Calculated properties

compound	symmetry	system	method	result
iridium dioxide	-	(100) slab, ca. 11 Å thick, outermost oxygen exchanged for selenium	r2SCAN+SOC	vacuum work function 5.15 eV
ordered Hf<sub>0.5</sub>Zr<sub>0.5</sub>O<sub>2</sub>	P2<sub>1</sub>	(001) surface, 10.6 Å thick	DFT-PBE	VBM depth below vacuum 4.58 eV
GeSb2Se4	R3m	sheet, 1 layer	hybrid DFT (HSE06)	computed bandgap energy 0.30 eV
AgCuSn	-	(001) film, about 13 Å thick	DFT-PBEsol	vacuum work function 4.54 eV